Calculated properties

antiparallel bilayer of GaSe-type AlS with its upper layer shifted 5/12 of the cell's long diagonal from AbbA AccA stacking, sites lettered from the bottom, anions in capitals, AbbA BaaB is at 1/3 / r²SCAN+rVV10 (remark: not checked against measurements) / energy vs. the AbbA BaaB stacking 6.65 meV per unit cell / distance from the top atomic plane of the lower layer to the bottom atomic plane of the upper layer 3.323 Å
bilayer of GaSe-type In2SeTe (Se-In-In-Te from the bottom) midway between AbbA BaaB and AbbA CbbC stacking, sites lettered from the bottom, anions in capitals / optB86b-vdW (remark: not checked against measurements; sensitive to the choice of valence shells) / energy vs. the AbbA BaaB stacking 17.17 meV per unit cell / distance from the top atomic plane of the lower layer to the bottom atomic plane of the upper layer 3.267 Å
bilayer of GaSe-type In2SSe (S-In-In-Se from the bottom) on GaSe-type In2SSe (Se-In-In-S from the bottom) with its upper layer shifted 5/6 of the cell's long diagonal from AbbA AccA stacking, sites lettered from the bottom, anions in capitals, AbbA BaaB is at 1/3 / r²SCAN+rVV10 (remark: not checked against measurements) / energy vs. the AbbA BaaB stacking 65.06 meV per unit cell / distance from the top atomic plane of the lower layer to the bottom atomic plane of the upper layer 3.448 Å
a bilayer of GaSe-type GaInS2 (S-Ga-In-S from the bottom) on GaSe with its upper layer shifted 1/6 of the cell's long diagonal from AbbA AccA stacking, sites lettered from the bottom, anions in capitals, strained to a common lattice, AbbA BaaB is at 1/3 / r²SCAN+rVV10 (remark: not checked against measurements) / energy vs. the AbbA BaaB stacking 43.87 meV per unit cell / distance from the top atomic plane of the lower layer to the bottom atomic plane of the upper layer 3.603 Å / potential step (top vacuum minus bottom vacuum) -375.0 mV
a bilayer of GaSe-type Ga2SSe (S-Ga-Ga-Se from the bottom) midway between AbbA BaaB and AbbA CbbC stacking, sites lettered from the bottom, anions in capitals / LDA (remark: not checked against measurements) / energy vs. the AbbA BaaB stacking 13.94 meV per unit cell / distance from the top atomic plane of the lower layer to the bottom atomic plane of the upper layer 3.203 Å / potential step (top vacuum minus bottom vacuum) 420.6 mV